gaseous CF3CHO (10 Pa in 100 Pa of N2) was studied in unimolecular rate theory on PBE0-D3(BJ) (remark: the same calculation in ωB97M-V missed its lab check on main-group rates; faster routes may be missing), where its log₁₀ k_uni,tot (s⁻¹), upper bound for one-step decomposition at T = 100 °C equals -28.0, its log₁₀ k_uni,tot (s⁻¹), upper bound for one-step decomposition at T = 200 °C equals -18.6, its log₁₀ k_uni,tot (s⁻¹), upper bound for one-step decomposition at T = 300 °C equals -12.6, its log₁₀ k_uni,tot (s⁻¹), upper bound for one-step decomposition at T = 400 °C equals -8.5 and its temperature at which the upper bound on the total single-step unimolecular decomposition rate constant reaches 0.01 s⁻¹ equals 675 °C.

the gas-phase dissociation [(ZnBr2)2]⁻ (rearranged) → ZnBr2⁻ + ZnBr2 was studied in ωB97M-V//ωB97X-D3(BJ) (remark: not checked against measurements), where its 0 K dissociation energy equals 1.61 eV.

the reaction [Ni(H2O)6]²⁺ + C3H4N2 ⇌ [Ni(C3H4N2)(H2O)5]²⁺ + H2O in aqueous solution (ligand, in any protonation state: pyrazole) was studied in r²SCAN-D4/SMD//B3LYP-D4 with no outer waters (remark: the same calculation in ωB97M-V/SMD missed its lab check; the method's mean absolute error on like measurements is 8.8 log units), where its binding constant expressed as log10 K at 25 °C equals 3.6.

TiO2 in the rutile structure with Hf occupying 1 of the Ti sites in 16 formula units (stress-free, space group Fmmm) was studied in LDA (remark: not checked against measurements), where its calculated electronic band gap equals 1.87 eV.

adsorbed atomic aluminum on Al/Sc-terminated Al3Sc(111) (supercell area of 1.16 nm²) was studied in optB88-vdW//rev-vdW-DF2 (remark: not checked against measurements; at best metastable in rev-vdW-DF2; lies above a mixture of thinner and denser layers in rev-vdW-DF2), where its average formation energy per adsorbed species at 15.5 per square nanometre, referred to solid aluminum equals -0.03 eV.

Within optB88-vdW//r²SCAN+rVV10, the reaction N-H* + MoO2Br2 → N-MoO2Br* + HBr on amorphous Si3N4 film surface with NH2 and NH site densities of 4.3 and 4.3 nm⁻², respectively (surface cell area 1.16 nm²) (remark: not checked against measurements; its edge-sharing tetrahedra may be unusually reactive; one patch of a glass that a learned potential made; the adsorbed by-product has given its proton to another atom; the slab has a lower form) is found to have an E(adsorbed products) − E(separated reactants) of -1.48 eV and a product desorption energy of 1.34 eV.

Within ωB97M-V//r²SCAN+rVV10, the reaction Al* + 3 F* + 2 Zn(C2H5)2(g) → Al vacancy + AlF(C2H5)2(g) + 2 ZnF(C2H5)(g) at a top Al atom (originally bonded to 2 O and 2 F) on amorphous Al2O3 (7.2 F nm⁻²) (1.11 nm² supercell) (remark: r2SCAN+rVV10 missed its lab check on which materials etch; one patch of a glass that a learned potential made; the surface is metastable, as it has a lower form) is found to have an overall ΔE per removed atom of 4.51 eV.

SiCl4 on clean anatase TiO2(101) (coverage 0.86 per nm², reacted: split into SiCl3 (on O and Ti) and Cl (on Ti), 1 Si-Cl bond opened) was studied in rev-vdW-DF2//r²SCAN+rVV10 (remark: not checked against measurements; other products may be lower), where its reactive adsorption energy relative to the gas-phase molecule (negative = exothermic) equals -1.32 eV.

Within HSE06 (partly with r²SCAN force constants) + T-matrix and Boltzmann transport, a Ni substitutional (NiC) in cubic diamond (carbon) (1 × 10²⁰ cm⁻³ defects in the +1 charge state, 1 unpaired electron each, excluding scattering by free carriers) (remark: the same calculation in r2SCAN missed its lab check on dopants that give free carriers; leaves out scattering by the defect's spin or reorientation; rough, as its spin state depends on the k-points; rough, as a distortion around the defect is nearly unstable) is found to have a lattice thermal conductivity κ_L at 200 K of 246 W/m-K, a lattice thermal conductivity κ_L at 400 K of 363 W/m-K and a lattice thermal conductivity κ_L at 600 K of 369 W/m-K.

one Mg atom on a free-standing octahedral (1T) PtSe2 monolayer missing one Se atom from its upper face was studied in HSE06+rVV10 on r²SCAN+rVV10 geometries (remark: not checked against measurements; assumes that the spin changes freely; leaving the opening costs more), where its through-sheet diffusion barrier from above, starting at the landing site equals 1.71 eV and its bottom-to-top penetration barrier (E_b) from the as-landed adsorbed state equals 1.29 eV.

Within LC-ωPBE-D3(BJ)/SMD//B3LYP-D4, the aqueous oxidation of the Si-C bond of Si(OH)3-CH3 (a cluster model of a low-k organosilicate) by H2O2 (3 further explicit waters, etchant at 1 mol/L, multistep oxidation) (remark: this method missed its lab check; in ωB97M-V/SMD it lies below a neighboring minimum, so is no barrier from that side) is found to have a ΔG_TS1 vs. isolated reactants (Si–O bond making plus 2 H transfers, T = 25 °C) of 98.5 kJ mol⁻¹.

a near-interface Ge vacancy in a pseudomorphic Si0.5Ge0.5/Si(001) heterostructure (2.1 Å deep in Si0.5Ge0.5 from interface 1, site coordinated by 2 Ge and 2 Si) was studied in TASK (remark: one site in one model; the same calculation in HSE06 missed its lab check), where its 0/-1 trap level above the Si0.5Ge0.5 valence band edge equals 0.15 eV and its -1/-2 trap level above the Si0.5Ge0.5 valence band edge equals 0.28 eV.

Within r²SCAN ΔSCF on r²SCAN+rVV10 geometries, a surface O atom (bonded to Ga, and to Mo of the adsorbate; 0.3 Å above the adsorbate-free surface's top heavy atom) beside reacted MoO2Cl2 (split into ClMoO2 (on Ga and O) and Cl (on Zn)) on bare a-InGaZnO4 surface (at a coverage of 0.86/nm²) (remark: its lab check passed, but had no case like this; one small patch, and a learned potential made the glass; other products may be lower) is found to have an O 1s BE shift from the substrate line (initial-state part only) of 1.88 eV.

Within HSE06 ΔSCF on r²SCAN geometries, a complex of substitutional Sn on the Ga site and an interstitial F atom (Sn_Ga–F_i) in GaN (gallium nitride) (charge 0, atom: N with 3 Ga at 1.96 to 1.97 Å and 1 Sn at 2.06 Å, 2.1 Å from the defect) (remark: such values missed their lab check) is found to have a ΔBE(N 1s) vs. defect-free bulk of 0.33 eV.

Within r²SCAN+rVV10//rev-vdW-DF2, CH3F adsorbed on the Si-terminated NiSi2(111) surface (remark: the same calculation in rev-vdW-DF2 missed its lab check on binding energies) is found to have an adsorption Gibbs free energy ΔG_ads(T, p) at T = 200 °C and p = 10 Pa, harmonic approximation of 0.77 eV, an adsorption Gibbs free energy ΔG_ads(T, p) at T = 300 °C and p = 10 Pa, harmonic approximation of 0.95 eV and an adsorption Gibbs free energy ΔG_ads(T, p) at T = 400 °C and p = 10 Pa, harmonic approximation of 1.13 eV.

Within RPBE//rev-vdW-DF2, HCl adsorbed on Ni(111) (remark: the same calculation in rev-vdW-DF2 missed its lab check) is found to have a ΔE_ads (negative for stable adsorption) of 0.19 eV.